First-principles data

Calculations on Zn3Mn5O8 [I-43m, No. 217] with r²SCAN+U yield a formation energy per atom of -1.9 eV/atom.